Relaxed structures from a DFT study of an ordered alloy with As on 1 of 8 P sites in InP (F-43m); neutral In8P7As cell of symmetry F-43m, in shear on (111) along [11-2]

They can include metastable forms, forms that only their symmetry keeps from distorting, and reference structures, such as a clean host or a free molecule. Many lattices were held, and may come from another functional.

The crystal with its guest (In8P7As), relaxed in RPBE with its shear strain held at 31.5% and its other strains free:
{"group": "Cm", "cell": {"a": 13.833, "b": 8.942, "c": 9.711, "beta": 134.5}, "sites": [["As", "2a", 0.3848, 0.5, 0.1349], ["In", "2a", 0.4963, 0.5, 0.9881], ["In", "2a", 0.4966, 0, 0.9952], ["In", "2a", 0.4966, 0.5, 0.5048], ["In", "2a", 0.4967, 0, 0.498], ["In", "4b", 0.2423, 0.247, 0.4921], ["In", "4b", 0.2456, 0.2461, 0.9956], ["P", "2a", 0.3727, 0.5, 0.6228], ["P", "2a", 0.3794, 0, 0.6294], ["P", "2a", 0.3826, 0, 0.1327], ["P", "4b", 0.1295, 0.2495, 0.1282], ["P", "4b", 0.1297, 0.2496, 0.6311]]}

The crystal with its guest (In8P7As), relaxed in RPBE with its shear strain held at 35% and its other strains free:
{"group": "Cm", "cell": {"a": 13.752, "b": 8.965, "c": 9.629, "beta": 134.3}, "sites": [["As", "2a", 0.2499, 0, 0.3621], ["In", "2a", 0.0015, 0, 0.5059], ["In", "2a", 0.0094, 0.5, 0.5139], ["In", "2a", 0.4908, 0.5, 0.9954], ["In", "2a", 0.4985, 0, 0.0028], ["In", "4b", 0.2501, 0.2535, 0.5047], ["In", "4b", 0.2501, 0.2464, 0.0098], ["P", "2a", 0.2499, 0.5, 0.8781], ["P", "2a", 0.2499, 0.5, 0.3659], ["P", "2a", 0.2499, 0, 0.8697], ["P", "4b", 0.0016, 0.2504, 0.371], ["P", "4b", 0.4983, 0.2505, 0.8677]]}

The crystal with its guest (In8P7As), relaxed in RPBE with its shear strain held at 42% and its other strains free:
{"group": "Cm", "cell": {"a": 13.583, "b": 8.942, "c": 9.178, "beta": 131.85}, "sites": [["As", "2a", 0.2492, 0, 0.3431], ["In", "2a", 0.0019, 0, 0.5099], ["In", "2a", 0.0175, 0.5, 0.5269], ["In", "2a", 0.4835, 0.5, 0.9917], ["In", "2a", 0.4989, 0, 0.0059], ["In", "4b", 0.2502, 0.2499, 0.5036], ["In", "4b", 0.2506, 0.2411, 0.0198], ["P", "2a", 0.2492, 0.5, 0.3603], ["P", "2a", 0.2498, 0.5, 0.8883], ["P", "2a", 0.2499, 0, 0.865], ["P", "4b", 0.004, 0.2511, 0.3707], ["P", "4b", 0.4952, 0.2509, 0.8603]]}

The crystal with its guest (In8P7As), relaxed in RPBE with its shear strain held at 38.5% and its other strains free:
{"group": "Cm", "cell": {"a": 13.66, "b": 8.965, "c": 9.399, "beta": 133.07}, "sites": [["As", "2a", 0.2497, 0, 0.3548], ["In", "2a", 0.0019, 0, 0.508], ["In", "2a", 0.0124, 0.5, 0.5185], ["In", "2a", 0.4883, 0.5, 0.9946], ["In", "2a", 0.4984, 0, 0.0042], ["In", "4b", 0.2502, 0.2449, 0.0136], ["In", "4b", 0.2504, 0.2522, 0.5045], ["P", "2a", 0.2496, 0.5, 0.3631], ["P", "2a", 0.2497, 0.5, 0.8812], ["P", "2a", 0.2498, 0, 0.8683], ["P", "4b", 0.0025, 0.2505, 0.3706], ["P", "4b", 0.4971, 0.2506, 0.8649]]}
